## tetragonal ZrRuSi (P4/nmm)
DFT-LDA results
remark: doubtful: it includes the strain energy of another functional's geometry
ΔEf: -0.81 eV atom⁻¹

## trigonal TiSnZrS6 (P-31c)
HSE06 hybrid DFT results
calculated band gap: 1.11 eV

## rhombohedral In4NAs2Sb (R3m)
MS-PBEl results
calculated band gap: 0.00 eV

## tetragonal NaBaAgTiS4 (I-4)
HSE06 hybrid DFT results
calculated minimum vertical band gap: 2.064 eV
orientationally averaged effective hole mass (harmonic average): 0.721 m_0

## CdH12TeO9 (R3), at 3 GPa
PET-OMat-S (machine-learned potential) results
V/N: 9.1 Å^3/atom

## 6R-TaSe2, biaxially strained by -0.5% in the (0001) plane
HSE06+D3(BJ) results
DOS within ~0.2 eV of EF: 0.480 states/eV per atom

## rhombohedral TcCuF6 (R-3)
SCAN+rVV10 results
remark: doubtful: the average over energy may be far from the value at the Fermi level itself, and can even change the other way
DOS within ~0.2 eV of EF: 1.475 states/eV per atom

## trigonal NbMoN2 (P-3m1)
r2SCAN meta-GGA results
V/N: 10.4 Å^3/atom

## cubic CrRh3 (Pm-3m), under uniaxial strain of +3.6% in the [111] direction
WC results
calculated band gap: 0.00 eV

## trigonal Mg4Cd2STe5 (P3m1)
PET-MAD-S 1.6 (machine-learned potential) results
B0: 50 GPa

## cubic Pd6Cu2B (Fm-3m), constrained to the Pd6Ag2B lattice
HSE06 hybrid DFT results
DOS within ~0.2 eV of EF: 0.251 states/eV per atom

## tetragonal YCdAsO (P4/nmm), constrained to the YZnAsO lattice
r2SCAN meta-GGA results
isotropic shear modulus μ (Hill approximation): 54.51 GPa
VRH-averaged elastic modulus E: 141.4 GPa
C11: 225.8 GPa
C12: 87.86 GPa
C13: 73.04 GPa

## tetragonal Zr2V4TaMoGe4 (I4mm)
DFT (PBEsol) results
V/N: 15.4 Å^3/atom

## trigonal Hf3Zr6Ti3Fe2Se4 (P31m)
r²SCAN+rVV10 results
DOS within ~0.4 eV of EF: 0.713 states/eV per atom

## EuCu2Si2 (I4/mmm), at 4 GPa
rMS-RPBEl results
total magnetic moment per atom: 1.34 Bohr magnetons per atom

## tetragonal La5As4Bi (I4/mmm), under uniaxial strain of -1% in the [110] direction
r2SCAN meta-GGA results
V/N: 30.9 Å^3/atom

## trigonal Ce2CN2O2 (P-3m1)
DFT (PBEsol) results
DOS within ~0.2 eV of EF: 1.726 states/eV per atom
spin polarization around the Fermi energy: 96.59 %
max. atomic spin moment ms: 0.893 μ_B

## MnRhCoAl (F-43m)
HSE12s results
remark: doubtful
isotropic shear modulus μ (Hill approximation): 59.50 GPa
VRH-averaged elastic modulus E: 154.5 GPa
C11: 175.7 GPa
C12: 103.3 GPa
C44: 83.07 GPa
Hill-averaged Poisson ratio: 0.298

## 1T-VS2
OFR2 results
calculated band gap: 0.00 eV

## trigonal Au4In3Sn3 (P3m1)
HSE06 hybrid DFT results
remark: doubtful: it includes the strain energy of another functional's geometry
ΔEf: -0.18 eV atom⁻¹

## trigonal MoSiGe (P3212), biaxially strained by -1.5% in the (11-20) plane
HSE06 hybrid DFT results
calculated minimum vertical band gap: 0.904 eV

## tetragonal Sr2Pd3ZnGa4 (P-4m2), constrained to the Sr2Au3ZnGa4 lattice
r2SCAN meta-GGA results
B0: 62 GPa

## tetragonal CsRbRuCl4Br2 (I-4m2)
r2SCAN meta-GGA results
ΔEf: -1.45 eV atom⁻¹

## monoclinic Sn3O4 (P21/c), uniaxial [001] strain of +1.5%, laterally clamped
rev-vdW-DF2 results
effective mass of electrons: 0.60 m_0

## monoclinic Cu2B2SSe3 (Pc)
HSE06 hybrid DFT results
calculated band gap: 2.40 eV

## tetragonal Mn2CoPd (P4/mmm)
RPA@PBEsol results
remark: doubtful: it includes the strain energy of another functional's geometry
ΔEf: -0.16 eV atom⁻¹

## Ta2TiNb3C6 (P3m1)
DFT (PBEsol) results
ΔEf: -0.04 eV atom⁻¹

## rhombohedral Ag7Cu (R-3m)
PET-OMat-S (machine-learned potential) results
ΔEf: 0.04 eV atom⁻¹

## CI2Se4 (Pna21), at 4 GPa
r²SCAN+D3(BJ) results
effective mass of electrons: 0.38 m_0

## tetragonal Bi4Sn3O12 (I4/mmm)
rev-vdW-DF2 results
orientationally averaged effective hole mass (harmonic average): 1.409 m_0

## tetragonal FePt4Zn (P4/mmm)
HSE06 hybrid DFT results
total magnetic moment per atom: 0.68 Bohr magnetons per atom

## orthorhombic Ta3NbW2Ag2 (Pmm2)
r2SCAN meta-GGA results
ΔEf: 0.21 eV atom⁻¹